Calculated properties

[r²SCAN] Cu2SnS3 (Imm2), (010) surface, 17.1 Å film (remark: doubtful: the gap is so narrow that the bands may be crossed or inverted): calculated minimum vertical band gap = 0.027 eV
[PBEsol] V4AuAsN2 (P-6m2), (11-20) surface, 7.5 Å film: work function φ = 4.37 eV
[PBEsol] Cs2TaBr4I2 (I4/mmm): calculated VBM–CBM gap = 0.00 eV
[r2SCAN+D3(BJ)] W3Se4STe (Cm) (remark: doubtful): conduction-band effective mass = 0.51 m_e